Calculated properties

bare TiSi₂ (001) substrate (C54 phase), Cl atom (bonded to P; one of 3 alike) of intact adsorbed PCl3, surface concentration Γ = 0.64 nm⁻²; r2SCAN ΔSCF on r2SCAN+rVV10 geometries (remark: its lab check passed, but had no case like this; the thin slab distorts; the surface is metastable, as it has a lower form; at best metastable, as a reacted form is lower); core-level Cl 2p3/2 binding energy (from the Fermi level, calibrated to one measured line): 199.27 eV
gas-phase protolysis Pt(CH3)2(NH2)Cp + NH3 → Pt(CH3)(NH2)2Cp + CH4; PW6B95-D3(BJ)//ωB97X-D3(BJ) (remark: the same calculation in ωB97M-V missed its lab check on activation energies); activation enthalpy at 298 K (from separated reactants, singlet path): 175.3 kJ/mol
NiF2(110), reaction Ni(Me2amd)2* → Ni vacancy + Ni(Me2amd)2(g) (Me2amd = N,N'-dimethylacetamidinate) at a top Ni atom (originally bonded to 5 F), 1.20 nm² cell; rev-vdW-DF2//r2SCAN+rVV10 (remark: not checked against measurements; crowded by its periodic images; its electronic state is in doubt); desorption energy of the etch product: 3.02 eV
amorphous In-Ga-Zn oxide (In:Ga:Zn = 2:1:3), O atom (bonded to 1 In, 2 Ga and 1 Zn; to 2 Ga and 1 Zn without the defect; 3.96 Å from the defect) at an O vacancy holding two H (charge +2; as one H on metal and a hydroxyl; the missing O was bonded to 3 In and 1 Zn; nearest metals In at 2.0 Å, Zn at 2.3 Å, In at 2.4 Å, In at 2.8 Å and Zn at 2.8 Å); r2SCAN (remark: not checked against measurements; a learned potential made the glass; without the cell's charged background, about 0.2 eV higher per unit of positive charge; with the core hole its sign may differ); initial-state O 1s binding-energy shift (relative to its element's mean in the defect-free film): 0.87 eV; initial-state O 1s binding-energy shift (relative to the same atom without the defect): 1.01 eV
amorphous In-Ga-O with In:Ga = 3:1, O atom (bonded to 3 In and 1 Ga; 3.83 Å from the defect) at interstitial H (charge +1; as a hydroxyl; nearest metals In at 2.7 Å, In at 2.7 Å, In at 2.8 Å, In at 2.9 Å and In at 3.0 Å); r2SCAN (remark: such values missed their lab check; a learned potential made the glass; includes a lasting rearrangement of the glass; the sign means little, as η is near 1); quadrupole coupling C_Q of ¹⁷O: -2.79 MHz; field-gradient asymmetry η: 0.99
Ru2Al3 [I4/mmm], interstitial B, most stable site, B next to 2 Al and 4 Ru, B taken from B2H6 with release of H2; PBEsol on rescaled r2SCAN geometries (remark: not checked against measurements); solution energy (without zero-point energy): 0.97 eV; solution energy (with zero-point energy from r2SCAN): 0.66 eV
Mg substituting for Ni at the Σ3 (111)[1-10] symmetric tilt grain boundary in CsCl-type NiAl, solute coverage 3.52 atoms/nm²; r2SCAN + Landauer transport (remark: this method missed its lab check on pure metals' clean boundaries; the solute changed the boundary's structure; may not be converged); specific resistance added to the clean boundary's: 0.198 fΩ m²; specific resistance: 0.897 fΩ m²; mean electron reflection probability: 49.2 %; Landauer conductance per area: 0.5488 ×10¹⁵ S/m²
Ti₃₆Al₂₄N₄₀ with an amorphous structure, melt-quench model, fixed atomic positions; r2SCAN + Kubo-Greenwood on PBEsol geometries (remark: this method missed its lab check on glasses; the true value may be far higher, owing to localization; a learned potential made the glass); residual resistivity: 305 μΩ cm
aqueous reaction [BF3(OSiH3)]⁻ + H2O → [BF3(OH)]⁻ + SiH3(OH), in pure water, 1 M undissociated molecules, continuum solvation only; ωB97M-V/SMD//B3LYP-D4 (remark: checked against only a few measurements); Gibbs energy of reaction at 25 °C: 2.9 kJ/mol; electronic energy of reaction: 17.3 kJ/mol
GaAs(110) (clean surface), surface Ga atom (bonded to 3 As, and to N of the adsorbate; 0.1 Å below the adsorbate-free surface's top heavy atom) beside the adsorbed product of the step NH3 → NH2* + H* (NH3 dissociates at a bond to H), surface concentration Γ = 0.74 nm⁻²; HSE06 ΔSCF on r2SCAN+rVV10 geometries (remark: its lab check passed, but had no case like this; its calibration, in a metal, may not carry over; the product may have lower forms); core-level Ga 2p3/2 binding energy (from the vacuum level of the adsorbate-free surface, calibrated to one measured line): 1121.54 eV
gas-phase ligand-exchange reaction MoH(O)₂Br + BH₃ → MoH₂(O)₂ + BH₂Br; PBE0-D3(BJ)//ωB97X-D3(BJ) (remark: not checked against measurements); reaction enthalpy at 298 K: 63.6 kJ/mol
InGaZnO₄ (R3m) doped with cerium to 7.7×10²⁰ atoms/cm³ (6.25% of the gallium sites), crystalline, separate Ga and Zn layers, periodic dopants (q = 0), undoped r2SCAN cell, w/o SOC; TASK on r2SCAN geometries (remark: not checked against measurements; its carriers are neither clearly free nor bound); magnetic moment per dopant: 0.86 μB; magnetic moment on Ce: 0.64 μB; magnetic moment on Ce's neighbors: -0.05 μB
ZnS (wurtzite), Mg content 4.17% of cation sites, 0 GPa, Zn₄₆Mg₂S₄₈ quasirandom supercell, single configuration; HSE06 (remark: not checked against measurements); electromechanical coupling kt²: 0.3 %
monoclinic HfO2 [P21/c], Si on Hf's site next to Sr on Hf's site, in its lowest form at each charge; DD-r2SCAN (remark: not checked against measurements); relaxation volume (charge -2, Fermi level at the valence band top): 15.7 Å³; relaxation volume (charge -2, Fermi level at the conduction band bottom): 13.2 Å³; slope of the formation energy with tensile biaxial strain in the (001) plane (charge -2, Fermi level at the valence band top): -212 meV/%; slope of the formation energy with tensile strain under uniaxial stress along [100] (charge -2, Fermi level at the valence band top): -234 meV/%
rutile TiO2 [P42/mnm], Zn on Ti's site, net spin 1 μB at charge -1 and 0 μB at charge -2; HISS (remark: one charge is never the lowest (negative U); depends on the cell's size; the host itself traps this carrier about as well; this method missed its lab check); transition level above valence band (-1/-2): 0.88 eV; transition level below conduction band (-1/-2): 3.28 eV
hexagonal boron nitride, antisite N on the B sublattice neighboring Al substituting for B, at the measured lattice, charge -1, spin 1/2, about C1 symmetry, nucleus: B with 3 N at 1.48 to 1.50 Å, with the most spin; r2SCAN on HSE06 geometries (remark: this charge is never the stable one; a lower, rearranged state exists); quadrupole coupling eQVzz/h of ¹¹B: 1.48 MHz; net spin on the atom (in its Voronoi cell): 0.320 electrons
2H-MoS2 [P63/mmc], C on S's site next to P on S's site, 2H polytype, at the measured lattice, charge -1, C3v symmetry, local vibrational mode: the 2nd highest of 2; HSE06; harmonic wavenumber: 557 cm-1
α-cristobalite SiO₂(101) with 4.9 Q³ silanols/nm², O atom (in C5H5FeO3; bonded to O and C; one of 2 alike) of the adsorbed product of the step O-Fe(C5H5)* + O3 → O-Fe(C5H5O3)* (earlier: FeCp2 binds at O-H and loses Cp as CpH), surface concentration Γ = 0.61 nm⁻²; r2SCAN ΔSCF on r2SCAN+rVV10 geometries (remark: not checked against measurements; the product may have lower forms); initial-state part of the O 1s shift (relative to O bonded to O in gaseous O3): -0.99 eV
m-zirconium dioxide, Ge substituting for Zr neighboring Ge substituting for Zr, charge +1, spin 1/2, about Ci symmetry, nucleus: Ge with 5 O at 1.82 to 1.96 Å, part of the defect, 1.85 Å from the atom with the most spin, mean of 2 alike; DD-PBE0 on HSE06 geometries (remark: the sign means little, as η is near 1); quadrupole coupling eQVzz/h of ⁷³Ge: 23.5 MHz
amorphous In-Ga-O with In:Ga = 2:1, O atom (bonded to 3 In and 1 Ga at 1.90 to 2.42 Å), defect-free, melt-quenched sample 5; r2SCAN with semicore states (remark: such values missed their lab check; a learned potential made the glass); quadrupole coupling C_Q of ¹⁷O: -3.48 MHz
amorphous In-Ga-Zn oxide (In:Ga:Zn = 4:2:3), Zn atom (bonded to 4 O; 3.59 Å from the defect) at an O vacancy (charge +2; the missing O was bonded to 4 In; nearest metals In at 2.3 Å, In at 2.5 Å, In at 2.6 Å, Zn at 3.2 Å and In at 3.4 Å); r2SCAN (remark: such values missed their lab check; a learned potential made the glass); quadrupole coupling C_Q of ⁶⁷Zn: -17.8 MHz; field-gradient asymmetry η: 0.53
aqueous cleavage of the Si-Ge bond of Si(OH)2-Ge on an edge of a ten-atom cage cut from silicon and capped with H, as on a (100) face, with Si elsewhere (a cluster model of SiGe) by HF, 3 additional explicit water molecules, 1 M etchant, associative mechanism; r2SCAN-D4/SMD//B3LYP-D4 (remark: this method missed its lab check; in ωB97M-V/SMD it lies below a neighboring minimum, so is no barrier from that side); Gibbs energy of the second transition state relative to the separated reactants (Si-Ge breaks, 25 °C): 31.9 kJ/mol
complex of one oxygen vacancy and 2 hydrogen atoms near the m-HfO₂(001)/a-SiO₂ interface, 2.0 angstroms inside the SiO₂ (amorphous) from interface 1; HSE06 (remark: one site in one model; a nearby site is lower; a lower state of another sort isn't counted; not checked against measurements); binding energy (positive if bound) relative to 2 separate atoms of interstitial H 3.2 Å into the amorphous SiO2 (Fermi level at the CBM of monoclinic HfO2): 0.46 eV
beta-silicon nitride [P6₃/m], Ti substituting for Si neighboring C substituting for Si, charge +1, spin 1/2, about C1 symmetry, nucleus: Si with 4 N at 1.72 to 1.73 Å, 1.72 Å from the atom with the most spin, the higher in isotropic coupling's size of 2 such; DD-PBE0 on HSE06 geometries (remark: the isotropic part lacks core polarization); isotropic ²⁹Si hyperfine coupling a: 31.9 MHz; axial ²⁹Si hyperfine coupling b (A∥ = a + 2b): 0.55 MHz
clean h-La₂O₃(0001) surface, ordered monolayer of the amine C4H11N (R-NH2 → RNH2*, R = butyl), coverage 4.99 molecules nm⁻², 2 per surface cell; optB88-vdW on rev-vdW-DF2 geometries (remark: this kind of calculation missed its lab check; such changes were mostly too negative); change in work function on coating (the step in the vacuum level, with no band bending): -1.48 eV
uncovered GaSb (110) crystal face, etch step *SbH2 + *SbH → *Sb + SbH3(g) (SbH3 forming from SbH2 and a neighbouring SbH; once the site has reacted with 3 HBr), 1.58 nm² surface cell; HSE06-D3(BJ)//r2SCAN+rVV10 (remark: not checked against measurements; the initial surface may have a lower form; the path doesn't form the gaseous product); activation barrier: 1.64 eV
CF₂ on the clean (001) surface of tetragonal β-Mo₂N-type W₂N, coverage 0.68 per nm², reacted: split into CF (on W) and F (on W), 1 C-F bond opened; r2SCAN+rVV10 (remark: this method missed its lab check; the surface is metastable, as it has a lower form; other products may be lower); reactive adsorption energy from the gas (negative if exothermic): -5.32 eV
amorphous Ga-Zn-O with Ga:Zn = 1:5, O atom (bonded to 1 Ga and 3 Zn; 2.49 Å from the defect) (the lower in coupling of 2 such) at an O vacancy holding one H (charge +1; as H on metal; the missing O was bonded to 5 Zn; nearest metals Zn at 1.9 Å, Zn at 2.3 Å, Zn at 2.3 Å, Zn at 2.4 Å and Zn at 2.7 Å); HSE06 on r2SCAN geometries (remark: such values missed their lab check; a learned potential made the glass); quadrupole coupling C_Q of ¹⁷O: -3.76 MHz
amorphous InGaZnO₄ surface carrying 6.9 × 10¹⁴ OH/cm², band of the bend of OH bonded to Ga (the lower in wavenumber of 2 such; one mode per cell) at the reacting site before the step O-GaMe2* + H2O → O-GaMe(OH)* + CH4 (earlier: GaMe3 binds at O-H and loses Me as CH4), cell area 1.2 nm²; rev-vdW-DF2 (remark: such values missed their lab check in r2SCAN+rVV10; one small patch, and a learned potential made the glass); harmonic wavenumber: 833 cm-1
tetragonal P4mm PbTiO₃(001) ferroelectric capacitor with Pt(001) electrodes under short-circuit boundary conditions, film of 17 cation planes ending in PbO, fcc Pt taking the film's in-plane lattice, abrupt single-domain model, one complete Ba layer replacing the outermost cations at the top interface, top interface at the head of P; PBEsol with a finer k-mesh on r2SCAN+rVV10 geometries (remark: the same calculation in HSE06 missed its lab check; carriers spilled into the film in r2SCAN+rVV10, so barriers and fields reflect a pinned band edge, not the interface); electron barrier (interface that the polarization points away from): 1.02 eV; electron barrier (interface that the polarization points toward): -0.08 eV; hole barrier (interface that the polarization points away from): 0.62 eV; hole barrier (interface that the polarization points toward): 1.72 eV
Hf adatom on freestanding monolayer 1T-HfS₂; HSE06 (remark: depends on the cell's size; not checked against measurements); binding energy of the free neutral atom to the sheet (positive if bound): 4.40 eV
the reaction HCOOH* → COOH* + H* on Ir(111) precovered with 2.5 Me-amd per nm², 1.61 nm² cell, Me-amd: N,N'-dimethylacetamidinate; optB88-vdW//rev-vdW-DF2 (remark: not checked against measurements); reaction energy (each species adsorbed separately): -0.45 eV